Calculations on SrGeSSe in P4/mmm, No. 123 with LDA (remark: without LO-TO splitting) yield a maximum zone-center phonon frequency (no LO-TO splitting) of 284 1/cm.
Calculations on Ga4In2PSb5 in P3m1, No. 156 (on the lattice of In2Ga4PAs5) with r²SCAN (remark: without LO-TO splitting) yield a maximum zone-center phonon frequency (no LO-TO splitting) of 416 1/cm.
Calculations on tin dioxide in I4/m, No. 87 (on the lattice of PbO2) with SevenNet-0+D3(BJ) (machine-learned potential) (remark: without LO-TO splitting) yield a maximum zone-center phonon frequency (no LO-TO splitting) of 555 1/cm. Experiment gives unstrained SnO2 (rutile, P42/mnm) a highest zone-centre phonon of 776 cm⁻¹ (B2g Raman).
Calculations on AlGeO3 in P-31m with optPBE-vdW (remark: without LO-TO splitting) yield a maximum zone-center phonon frequency (no LO-TO splitting) of 768 1/cm.
With WC, we obtain for GaCoIrSc in F-43m, No. 216 (remark: without LO-TO splitting) a maximum zone-center phonon frequency (no LO-TO splitting) of 285 1/cm.
Calculations on ScAgS2 in P-3m1 with LDA (remark: without LO-TO splitting) yield a maximum zone-center phonon frequency (no LO-TO splitting) of 320 1/cm.
Calculations on NiPdAg3 in P2/m, No. 10 with PBEsol (remark: without LO-TO splitting) yield a maximum zone-center phonon frequency (no LO-TO splitting) of 239 1/cm.
With PBEsol, we obtain for ZnSc4C2S in P-6m2 (remark: without LO-TO splitting) a maximum zone-center phonon frequency (no LO-TO splitting) of 538 1/cm.